Formula; Symmetry; System; Functional; Transverse strain (perpendicular to the load and to [2-1-10], at 1% tensile strain) [%]; Transverse strain (perpendicular to the load and to [2-1-10], at 2.5% tensile strain) [%]; Transverse strain (perpendicular to the load and to [2-1-10], at 5% tensile strain) [%]; Transverse strain (perpendicular to the load and to [2-1-10], at 7.5% tensile strain) [%]; Transverse strain (perpendicular to the load and to [2-1-10], at 8.8% tensile strain) [%]; Transverse strain (perpendicular to the load and to [2-1-10], at 10% tensile strain) [%]
Ru; P6_3/mmc; ordered alloy with V on 1 of 16 Ru sites, charge-neutral Ru15V cell with P-6m2 symmetry, under [0001] uniaxial tensile stress, remaining stresses zero; r2SCAN; -0.2; -0.5; -1.0; -1.4; -1.6; -1.7